Simulation summary

amorphous Al₂O₃ with a surface OH density of 7.2 nm⁻², C atom (bonded to 3 H and In; one of 3 alike) of intact adsorbed InMe3, adsorbed at an areal density of 0.90/nm² by PBEsol ΔSCF on r2SCAN+rVV10 geometries (remark: not checked against measurements; one small patch, and a learned potential made the glass; the surface is metastable, as it has a lower form; at best metastable, as a reacted form is lower; a bond of the surface opens) => shift in carbon 1s binding energy from that of carbon bonded to 3 H and In in trimethylindium vapour -1.50 eV
a-SiO₂ (4.1 Si-CH₃/nm²), C atom (in C5H8O2; bonded to O and 3 C; C-O 1.42 Å, C-C 1.49 to 1.52 Å) of reacted acetylacetone (enol) (turned into C6H11O2 (with CH3 from the slab, on Si)), adsorbed at an areal density of 0.69/nm² by HSE06 ΔSCF on r2SCAN+rVV10 geometries (remark: not checked against measurements; one small patch, and a learned potential made the glass; other products may be lower) => C 1s photoelectron peak shift on the binding-energy scale, measured from C bonded to O and 2 C in Hacac vapour with heavy neighbours 1.31, 1.38 and 1.49 Å away -1.56 eV